Simulation summary

Q: What does hybrid DFT (HSE06) give for LaHfSbO6 in P312 (remark: doubtful)?
A: The direction-averaged hole mass m$_h$ (harmonic mean) is 3.049 m₀.

Q: What does DFT-PBEsol give for monoclinic Cd$_5$Mg$_2$STe$_6$ in #8?
A: The direction-averaged hole mass m$_h$ (harmonic mean) is 0.233 m₀.

Task: estimate the HISS result for orthorhombic CS$_2$ in #64 (at 4 GPa) (remark: doubtful).
Answer: direction-averaged hole mass m$_h$ (harmonic mean) 0.704 m₀

Q: What does DFT-PBEsol give for BeCu2SiTeSe3 in P1?
A: The direction-averaged hole mass m$_h$ (harmonic mean) is 0.256 m₀.

Task: estimate the r²SCAN+D3(BJ) result for triclinic C$_{14}$H$_4$S$_{12}$ in #2 (+3% uniaxial strain along [010]) (remark: doubtful: the cells may differ in a second way, such as a distortion that only some of them made, so their differences needn't come from the stated change).
Answer: direction-averaged hole mass m$_h$ (harmonic mean) 1.436 m₀, energy relative to the unstrained structure 1.368 meV per atom and axial stress under uniaxial loading (tensile positive) 0.489 GPa

Q: What does rev-vdW-DF2 give for Ge3Bi2Te6 in R-3m (+5.4% shear strain between [1-100] and [0001])?
A: The direction-averaged hole mass m$_h$ (harmonic mean) is 0.111 m₀, the energy relative to the unstrained structure is 4.909 meV per atom and the shearing stress is 0.393 GPa.

Task: estimate the DFT (r2SCAN) result for cubic RbKZnS in #216.
Answer: direction-averaged hole mass m$_h$ (harmonic mean) 0.726 m₀, G$_H$ 9.45 GPa, Hill-averaged Young's modulus 24.43 GPa, second-order elastic constant C$_{11}$ 29.42 GPa and second-order elastic constant C$_{12}$ 14.71 GPa

Task: estimate the DFT-PBEsol result for orthorhombic YAuSnS$_3$ in #63 (+1.5% biaxial strain in the (001) plane).
Answer: direction-averaged hole mass m$_h$ (harmonic mean) 0.348 m₀, energy relative to the unstrained structure 2.468 meV per atom and half-trace of the in-plane stress tensor (compression negative) 1.167 GPa

Task: estimate the DFT-PBEsol result for double perovskite LiLa$_2$NbO$_6$ (remark: doubtful).
Answer: direction-averaged hole mass m$_h$ (harmonic mean) 2.325 m₀

Task: estimate the DFT-PBEsol result for monoclinic Al$_8$PAs$_3$Sb$_4$ in #5 (+1.5% uniaxial strain along [010]).
Answer: direction-averaged hole mass m$_h$ (harmonic mean) 0.215 m₀

Task: estimate the optB86b-vdW+U+SOC result for monoclinic Pb$_2$CN$_2$Cl$_2$ in #12.
Answer: direction-averaged hole mass m$_h$ (harmonic mean) 0.610 m₀

Q: What does DFT-PBEsol give for Mg2BeCd3Se6 in P3m1?
A: The direction-averaged hole mass m$_h$ (harmonic mean) is 0.315 m₀.

Q: What does DFT (LDA) give for rhombohedral TiSHBr in #160?
A: The direction-averaged hole mass m$_h$ (harmonic mean) is 1.344 m₀.

Task: estimate the DFT (r2SCAN) result for tetragonal BaC$_4$O$_4$ in #141 (remark: doubtful).
Answer: direction-averaged hole mass m$_h$ (harmonic mean) 2.703 m₀

Task: estimate the revTPSS result for palmierite-type Ba$_3$Nb$_2$O$_8$ in #166 (-0.5% biaxial strain in the (0001) plane) (remark: doubtful).
Answer: direction-averaged hole mass m$_h$ (harmonic mean) 4.164 m₀

Q: What does r²SCAN-L give for monoclinic H$_2$ZnF$_4$ in #12 (remark: doubtful)?
A: The direction-averaged hole mass m$_h$ (harmonic mean) is 2.776 m₀.

Task: estimate the DFT (r2SCAN) result for orthorhombic Bi$_2$TeO$_6$ in #64 (at 3 GPa).
Answer: direction-averaged hole mass m$_h$ (harmonic mean) 2.914 m₀ and median energy of optical excitations 7.509 eV

Q: What does optB88-vdW give for monoclinic Mg$_2$Ta$_2$O$_7$ in #12?
A: The direction-averaged hole mass m$_h$ (harmonic mean) is 1.579 m₀.

Q: What does vdW-DF2 give for KAg2PCl6 in R3 (+3% biaxial strain in the (0001) plane) (remark: doubtful)?
A: The direction-averaged hole mass m$_h$ (harmonic mean) is 2.000 m₀.

Task: estimate the rev-vdW-DF2 result for orthorhombic Bi$_2$S$_2$Te in #71 (remark: doubtful).
Answer: direction-averaged hole mass m$_h$ (harmonic mean) 0.390 m₀

Task: estimate the WC result for tetragonal AuInGeSe$_4$ in #82 (remark: doubtful: the gap is so narrow that the bands may be inverted).
Answer: direction-averaged hole mass m$_h$ (harmonic mean) 0.087 m₀

Task: estimate the DFT-PBEsol result for tetragonal Hf$_2$ZrTiO$_8$ in #111 (remark: doubtful).
Answer: direction-averaged hole mass m$_h$ (harmonic mean) 2.269 m₀

Task: estimate the r²SCAN+rVV10 result for orthorhombic C$_3$H$_{20}$N$_4$S$_{10}$ in #42 (remark: doubtful).
Answer: direction-averaged hole mass m$_h$ (harmonic mean) 4.217 m₀

Task: estimate the r²SCAN+D4 result for monoclinic C$_7$H$_4$F$_2$Se in #11 (remark: doubtful).
Answer: direction-averaged hole mass m$_h$ (harmonic mean) 7.104 m₀

Q: What does hybrid DFT (HSE06) give for cubic Cs$_2$NaCoC$_6$N$_6$ in #225 (+3.6% biaxial strain in the (001) plane, other dimensions held) (remark: doubtful)?
A: The direction-averaged hole mass m$_h$ (harmonic mean) is 5.312 m₀.

Task: estimate the rev-vdW-DF2 result for BiSeI in P21/m.
Answer: direction-averaged hole mass m$_h$ (harmonic mean) 0.935 m₀, G$_H$ 7.98 GPa, Hill-averaged Young's modulus 20.69 GPa and Voigt-Reuss-Hill Poisson ratio ν$_{VRH}$ 0.297

Task: estimate the TASK result for tetragonal LiSr$_2$AuO$_4$ in #123.
Answer: direction-averaged hole mass m$_h$ (harmonic mean) 1.343 m₀

Task: estimate the DFT-PBEsol result for tetragonal Y$_2$O$_2$Te in #139 (+1% biaxial strain in the (110) plane).
Answer: direction-averaged hole mass m$_h$ (harmonic mean) 0.410 m₀, energy relative to the unstrained structure 2.014 meV per atom and half-trace of the in-plane stress tensor (compression negative) 1.708 GPa

Q: What does DFT-PBEsol give for monoclinic Rb$_4$CuAu$_3$O$_8$ in #8 (at 1.5 GPa) (remark: doubtful)?
A: The direction-averaged hole mass m$_h$ (harmonic mean) is 2.179 m₀.

Q: What does DFT (LDA) give for orthorhombic CF$_3$I in #64 (at 1 GPa)?
A: The direction-averaged hole mass m$_h$ (harmonic mean) is 1.472 m₀.

Task: estimate the HSE06+D3(BJ) result for monoclinic C$_{12}$H$_4$Cl$_4$S$_4$ in #14 (remark: doubtful).
Answer: direction-averaged hole mass m$_h$ (harmonic mean) 5.057 m₀

Q: What does rev-vdW-DF2 give for trigonal HfZr$_2$Se$_6$ in #163 (remark: doubtful: the gap is so narrow that the bands may be inverted)?
A: The direction-averaged hole mass m$_h$ (harmonic mean) is 0.413 m₀.